compound	symmetry	theory	result
SmPdZn	P-62m	r2SCAN meta-GGA	interband ε2 (3 eV) 11; interband ε2 (5 eV) 6.3
Sr2MgIr3Sb4	P-4m2	r2SCAN meta-GGA	interband ε2 (0.5 eV) 47; interband ε2 (0.75 eV) 33; interband ε2 (1 eV) 27; interband ε2 (1.25 eV) 17; interband ε2 (1.5 eV) 12; interband ε2 (2 eV) 7.7
Mn5Si3-type Zr5Si3	P63/mcm	r2SCAN meta-GGA	interband ε2 (0.5 eV) 45; interband ε2 (0.75 eV) 37; interband ε2 (1 eV) 23; interband ε2 (1.25 eV) 25; interband ε2 (1.5 eV) 25; interband ε2 (2 eV) 21
Th3Si2	P4/mbm	r2SCAN meta-GGA	interband ε2 (3 eV) 13; interband ε2 (5 eV) 7.4
gamma-MoNi3	-	r2SCAN meta-GGA	interband ε2 (3 eV) 27; interband ε2 (5 eV) 7.7
Cu2Au4Ge	Cmmm	r2SCAN meta-GGA	interband ε2 (3 eV) 8.9; interband ε2 (5 eV) 5.8
LaFe2Si	R-3m	r2SCAN meta-GGA	interband ε2 (0.5 eV) 18; interband ε2 (0.75 eV) 36; interband ε2 (1 eV) 22; interband ε2 (1.25 eV) 24; interband ε2 (1.5 eV) 22; interband ε2 (2 eV) 22
V3Pd2	I4/mmm	r2SCAN meta-GGA	interband ε2 (3 eV) 19; interband ε2 (5 eV) 9.6
YAg3Zn2	P63/mmc	r2SCAN meta-GGA	interband ε2 (0.5 eV) 74; interband ε2 (0.75 eV) 51; interband ε2 (1 eV) 42; interband ε2 (1.25 eV) 33; interband ε2 (1.5 eV) 20; interband ε2 (2 eV) 9.3
W2CuAl5	P4/mmm	r2SCAN meta-GGA	interband ε2 (0.5 eV) 2.5; interband ε2 (0.75 eV) 4.7; interband ε2 (1 eV) 11; interband ε2 (1.25 eV) 11; interband ε2 (1.5 eV) 13; interband ε2 (2 eV) 19
IrNb3S8	C2/m	r2SCAN+rVV10	interband ε2 (3 eV) 5.4; interband ε2 (5 eV) 9.7
Ca5Bi	Cmmm	r2SCAN meta-GGA	interband ε2 (3 eV) 9.4; interband ε2 (5 eV) 3.3
Zr2TiZnN	P4/mmm	r2SCAN meta-GGA	interband ε2 (0.5 eV) 27; interband ε2 (0.75 eV) 29; interband ε2 (1 eV) 26; interband ε2 (1.25 eV) 21; interband ε2 (1.5 eV) 21; interband ε2 (2 eV) 21
LaAu2GaAl	I-4m2	r2SCAN meta-GGA	interband ε2 (0.5 eV) 45; interband ε2 (0.75 eV) 31; interband ε2 (1 eV) 23; interband ε2 (1.25 eV) 25; interband ε2 (1.5 eV) 19; interband ε2 (2 eV) 19
Nb12PdIn3	Pmmm	r2SCAN meta-GGA	interband ε2 (0.5 eV) 146; interband ε2 (0.75 eV) 69; interband ε2 (1 eV) 46; interband ε2 (1.25 eV) 40; interband ε2 (1.5 eV) 36; interband ε2 (2 eV) 28
CaAgAuSn	F-43m	r2SCAN meta-GGA	interband ε2 (0.5 eV) 46; interband ε2 (0.75 eV) 28; interband ε2 (1 eV) 21; interband ε2 (1.25 eV) 21; interband ε2 (1.5 eV) 40; interband ε2 (2 eV) 15
Ti2Ni9Si	P4/mmm	r2SCAN meta-GGA	interband ε2 (0.5 eV) 20; interband ε2 (0.75 eV) 38; interband ε2 (1 eV) 53; interband ε2 (1.25 eV) 52; interband ε2 (1.5 eV) 56; interband ε2 (2 eV) 33
SrCuZn6	P4/mmm	r2SCAN meta-GGA	interband ε2 (0.5 eV) 82; interband ε2 (0.75 eV) 58; interband ε2 (1 eV) 46; interband ε2 (1.25 eV) 40; interband ε2 (1.5 eV) 28; interband ε2 (2 eV) 10
WNiRh2	I4/mmm	r2SCAN meta-GGA	interband ε2 (3 eV) 40; interband ε2 (5 eV) 8.2
BaCuSb	P-6m2	r2SCAN+rVV10	interband ε2 (3 eV) 8.9; interband ε2 (5 eV) 6.6
TiRhAs	Pnma	r2SCAN meta-GGA	interband ε2 (3 eV) 15; interband ε2 (5 eV) 7.8
CaAu6Sb2	C2/m	r2SCAN meta-GGA	interband ε2 (3 eV) 13; interband ε2 (5 eV) 5.5
Ca3Mg7Cu2	R-3m	r2SCAN meta-GGA	interband ε2 (0.5 eV) 92; interband ε2 (0.75 eV) 49; interband ε2 (1 eV) 35; interband ε2 (1.25 eV) 18; interband ε2 (1.5 eV) 9.5; interband ε2 (2 eV) 5.7
Sc2Ru3Sn5	I-43m	r2SCAN meta-GGA	interband ε2 (3 eV) 19; interband ε2 (5 eV) 11
In3Ga3Sn	R-3	r2SCAN meta-GGA	interband ε2 (0.5 eV) 220; interband ε2 (0.75 eV) 135; interband ε2 (1 eV) 95; interband ε2 (1.25 eV) 72; interband ε2 (1.5 eV) 53; interband ε2 (2 eV) 24
HfCo2Ga5	I4/mmm	r2SCAN meta-GGA	interband ε2 (3 eV) 17; interband ε2 (5 eV) 13
VMn2CoIr2Ga2	P-4m2	r2SCAN meta-GGA	interband ε2 (0.5 eV) 48; interband ε2 (0.75 eV) 38; interband ε2 (1 eV) 23; interband ε2 (1.25 eV) 21; interband ε2 (1.5 eV) 19; interband ε2 (2 eV) 19
Cr2MnSi	Immm	r2SCAN meta-GGA	interband ε2 (3 eV) 26; interband ε2 (5 eV) 11
LaCuIn2	I4/mmm	r2SCAN meta-GGA	interband ε2 (3 eV) 8.4; interband ε2 (5 eV) 6.5
Fe2Ni9Ga	P4/mmm	r2SCAN meta-GGA	interband ε2 (0.5 eV) 92; interband ε2 (0.75 eV) 48; interband ε2 (1 eV) 37; interband ε2 (1.25 eV) 40; interband ε2 (1.5 eV) 41; interband ε2 (2 eV) 29
Y2NiRu3	R-3m	r2SCAN meta-GGA	interband ε2 (0.5 eV) 68; interband ε2 (0.75 eV) 68; interband ε2 (1 eV) 66; interband ε2 (1.25 eV) 59; interband ε2 (1.5 eV) 59; interband ε2 (2 eV) 31
RuPtGaAl	F-43m	r2SCAN meta-GGA	interband ε2 (3 eV) 9.3; interband ε2 (5 eV) 7.9